With r2SCAN+rVV10 with HSE06 band edges, we obtain for an I-42m V3S(101) contact on P2/c ScNbO4(010) (remark: this method failed a lab check: a barrier's change between two metals on one substrate) an electron Schottky barrier of 0.72 eV and a hole Schottky barrier of 4.42 eV.
Calculations on a Ti5Ge3 contact to AlGaSb2(001) with r2SCAN with HSE06 band edges (remark: this method failed a lab check: a barrier's change between two contacts on one III–V crystal; this method failed a lab check: a barrier's change between two nitrides or other such compounds on Si or Ge) yield an electron Schottky barrier of 0.44 eV and a hole Schottky barrier of 0.41 eV.